Calculated properties

1. ε-FeSi in P213: r²SCAN average Bader volume per Fe atom 10.8 Å^3, average Bader volume per Si atom 11.2 Å^3
2. Ra$_{4}$ZrRu$_{3}$O$_{12}$ in #166: r2SCAN shifted to the HSE06 gap theoretical absorption onset relative to the band gap 0.08 eV, optical absorption edge at 10 μm⁻¹ (direct transitions only) 1.51 eV, direct absorption coefficient at 589 nm 4.0 per μm, maximum theoretical PV efficiency for a 0.5-micrometer-thick absorber (direct absorption only) 30.3 %
3. Sr3Pt4As4 in Immm: r²SCAN real permittivity ε′ at 633 nm -3.9, dielectric loss factor ε″ at 633 nm wavelength 13
4. TaTeS in #11: r2SCAN+rVV10 spectral position of the reflectivity minimum 460 nm, minimum reflectance of the dip 30 %
5. CsTl2LaCl6 in R3: r2SCAN+rVV10 m$_{h}$ (∥ ab) 2.4 m0, hole eff. mass (c direction) 7.5 m0
6. ZrPt9Sb2 in P4/mmm: r²SCAN electric field gradient V$_{zz}$ at Zr -0.43 ×10²¹ V/m², zirconium electric field gradient (EFG) asymmetry parameter 0.00, magnitude of e²qQ/h at the Zr site 1.83 MHz, highest zero-field quadrupole resonance frequency of the Zr nuclei 0.550 MHz, electric field gradient V$_{zz}$ at Sb -1.70 ×10²¹ V/m², antimony electric field gradient (EFG) asymmetry parameter 0.00
7. Ba$_{4}$AuSi$_{22}$ in #40: r²SCAN volume 20.8 A^3/atom
8. Na5I4Cl in I4/mmm: r2SCAN+rVV10 theoretical direct band gap with SOC 4.08 eV
9. Ca$_{4}$Ag$_{2}$Sn in #166: r²SCAN Ca 3d partial density of states at the Fermi level per eV per Ca atom 0.26, Ag 4d partial density of states at the Fermi level per eV per Ag atom 0.015, Sn 5s partial density of states at the Fermi level per eV per Sn atom 0.022, Sn 5p partial density of states at the Fermi level per eV per Sn atom 0.13
10. BaY$_{4}$Ag$_{5}$ in #123: r²SCAN modulus of elasticity in shear 23.6 GPa, Young's modulus 62.4 GPa, negative ratio of transverse to axial strain 0.32, volumetric mass density 6.74 g/cm^3, inverse volume compressibility 58.8 GPa, universal elastic anisotropy index 0.16
11. TmCo4B in P6/mmm: r²SCAN M$_{tot}$ (excl. 4f) 4.51 μB per formula unit, magnetization μ₀M without 4f moments 0.73 T, percentage spin polarisation at E$_{F}$ without 4f moments -31
12. Ba$_{3}$CdU$_{2}$S$_{9}$ in #164: HSE06 theoretical electronic band gap 1.97 eV